Task: estimate the hybrid DFT (HSE06) result for the complex formed by a Zn monovacancy and substitutional Hf on the In site in IGZO (space group P2/m, no. 10) (Ga and Zn ordered in rows, charge 0, spin 1/2, on the In site with 6 O at a mean 2.19 Å, about C1 symmetry, nucleus: Hf with 7 O at 2.00 to 2.44 Å, part of the defect, 4.31 Å from the atom with the most spin) (remark: this charge is never the stable one; the isotropic part lacks core polarization).
Answer: ¹⁷⁷Hf Fermi contact hyperfine interaction -0.31 MHz and ¹⁷⁷Hf anisotropic hyperfine parameter b (A∥ = a + 2b) 0.08 MHz

Q: What does LAK with a full core hole on r²SCAN geometries give for the mean spectrum of 8 random O atoms in amorphous In-Ga-Zn oxide (In:Ga:Zn = 2:1:2) (defect-free, quenched sample 3, 1 eV broadening, energy scale calibrated to ZnO's measured peak) (remark: not checked against measurements; a learned potential made the glass)?
A: The peak photoabsorption cross section in the single-peaked O K-edge spectrum is 1.01 Mb.

Task: estimate the a collision-limit estimate on PBE0-D3(BJ) result for the gas-phase reaction In(NH2)(NMe2)2 → In(NH2)(NMe2) + NMe2 (remark: not checked against measurements).
Answer: log10 of the upper-bound first-order rate constant (s⁻¹) in the high-pressure limit at 200 °C -4.5, log10 of the upper-bound first-order rate constant (s⁻¹) in the high-pressure limit at 300 °C -0.4 and log10 of the upper-bound first-order rate constant (s⁻¹) in the high-pressure limit at 400 °C 2.6

Q: What does ωB97M-V/SMD//B3LYP-D4 give for In-N bond breaking by HCl(aq) in InN modeled as an In(OH)F(H2O)-NHIn(OH)2(H2O) cluster (3 further explicit waters, etchant at 1 mol/L, its parts already together, a path on which the metal first binds the new group) (remark: this method missed its lab check; the change with temperature is unreliable; the metal has fewer neighbors than in many solids, so may react far more easily than its film; the metal may hold too few waters; ωB97M-V's barriers on metals are below measured ones; forms with a further bridge, which can be much lower, were left out)?
A: The Gibbs free energy barrier at 80 °C (largest rise from the reactants or any preceding minimum) is 69.7 kJ mol⁻¹ and the common logarithm of the transition-state theory (TST) rate per bond per second with 1 molar pre-associated etchant at 80 °C is 2.6.

Q: What does r²SCAN+rVV10 give for the reaction [C6H4N3]* + HfCp(NMe2)3 → NMe2* + [C6H4N3]Hf(C5H5)(NMe2)2 (HfCp(NMe2)3 = (cyclopentadienyl)tris(dimethylamido)hafnium) at a full inhibitor layer of benzotriazole (bound by benzotriazole + OH* → C6H4N3* + H2O; 2.1 per nm²) on amorphous SiO2 with 4.1 OH per 100 Å² of surface (1.45 nm² cell) (remark: not checked against measurements; one patch of a glass that a learned potential made; the slab has a lower form)?
A: The reaction energy from the separated reactants to the adsorbed products is -1.43 eV.

Task: estimate the RPBE result for a C dangling bond (backed by three Si) near the interface of SiO2 on the polar faces of 4H-SiC (0.8 Å into the 4H-SiC from interface 2, the C face, (000-1), of 4H-SiC against SiO2, total charge 0, reaction: C• + H2 → C-H + H) (remark: one path at one site in one model; the H2 is bound to the site; the released atom ends up bonded, not free; the same calculation in HSE06 missed its lab check).
Answer: EFS relative to neutral DB + H2(g) 0.61 eV and energy of the separated products relative to the separated reactants 0.52 eV

Q: What does DFT (LDA) give for polar orthorhombic (Pca21) ZrO2 with In on 6.25% of the cation sites and Nb on 6.25% of the cation sites (stress-free, one quasi-random Zr28In2Nb2O64 cell, single domain, axis 1 the long one and 3 along the polarization as counted from fluorite) (remark: not checked against measurements)?
A: The d33 piezoelectric coefficient is -3.4 pm/V, the d31 piezoelectric coefficient is -1.9 pm/V, the d32 piezoelectric coefficient is -2.5 pm/V, the d15 piezoelectric coefficient is -2.4 pm/V, the d24 piezoelectric coefficient is 9.3 pm/V and the d33,f with in-plane substrate clamping, along c is -4.92 pm/V.

Task: estimate the r²SCAN+rVV10 result for one CH4 molecule in a-SiN:H with 20 at.% H (Si44N62H26 model) (at one cell's lowest site, centred 2.09 Å from the nearest atom of the undisturbed glass, closest contact H to H 1.94 Å, at rest) (remark: the glass is a bond-switching model).
Answer: net Bader charge on the molecule -0.02 e, r_max (longest bond in the molecule) 1.092 angstrom, max. glass-atom displacement 0.22 angstrom and glass-network distortion energy ΔE_dist 0.14 eV

Q: What does rev-vdW-DF2 give for an antiparallel bilayer of CdI2-type PbCl2 on InSe sliding from AbbA BaC to AbbA CbA stacking (sites lettered from the bottom, anions in capitals, strained to a common lattice) (remark: not checked against measurements)?
A: The lattice constant a is 4.101 angstrom, the change in the electrostatic potential offset (upper vacuum plateau minus lower) is 38.1 mV and the out-of-plane 2D switchable polarisation (magnitude of ΔPz/2) is 0.168 pC/m.

Task: estimate the r²SCAN+rVV10 result for a 5-atom Al nanocluster on the (0001) face of 4H-SiC, with one hydrogen atom bound to each outermost silicon atom (lowest flat-lying form).
Answer: shortest Al-Al bond length in the cluster 2.47 angstrom, d_min(H_surf) 2.79 angstrom, total Hirshfeld spin moment of the cluster 0.8 μB and E_adh, frozen free-cluster reference (positive = bound) 0.49 eV

Q: What does r²SCAN+rVV10 give for bare RuO2(110) with adsorbed AlMe2Cl (coverage 0.85 per nm², intact) (remark: partly dissociated, with a bond stretched by over 18%; the slab's magnetism is unchecked; the slab's magnetism is probably much exaggerated; at best metastable, as a reacted form is lower in r2SCAN+rVV10)?
A: The deformation energy of the surface is 0.89 eV, the adsorbate strain energy (distortion/interaction analysis) is 2.96 eV, the interaction energy of the deformed adsorbate and surface is -6.86 eV and the nonlocal dispersion contribution to the adsorption energy is -0.56 eV.

Task: estimate the DFT (r2SCAN) result for the complex formed by a H interstitial defect and substitutional C on the O site in monoclinic hafnium oxide (charge +1, at a 3-fold site of O, C1 symmetry, local vibrational mode: the 3rd highest of 3, an asymmetric O-C-Hf stretch) (remark: may lie within the host's longitudinal optical band).
Answer: mode kinetic energy fraction on the defect C 0.68 and fraction of the mode's kinetic energy on one O atom 1.53 Å from the defect C atom 0.22

Q: What does DFT (r2SCAN) give for the Al adatom on Al-terminated CsCl-type RhAl(210) (ideal cut, lowest-energy termination) (remark: not checked against measurements; uses lower magnetic states in which it wasn't relaxed)?
A: The Vineyard frequency prefactor, hop along [001] is 4.1 THz and the ν_imag at the saddle point (magnitude), along [001] is 2.4 THz.

Task: estimate the optB88-vdW//rev-vdW-DF2 result for the reaction cymene* → cyclo[C(C(CH3)2)CHCHC(CH3)CHCH]* + H* on Ru(0001) (cymene: p-cymene) (remark: not checked against measurements).
Answer: ΔrE for separately adsorbed species -0.58 eV

Task: estimate the CCSD(T)//ωB97X-D3(BJ) result for gas-phase ligand exchange between Ti(CH3)Cl3 and AlH3 to form TiH(CH3)Cl2 and AlH2Cl (remark: not checked against measurements).
Answer: ΔH of reaction at 298 K 31.4 kJ mol⁻¹

Task: estimate the r²SCAN-D4//PBE0-D3(BJ) result for the gas-phase reaction Sn(tBu)4 → SnH(tBu)3 + Me2C=CH2 (remark: not checked against measurements).
Answer: enthalpy of activation at 298 K (one step) 313.5 kJ mol⁻¹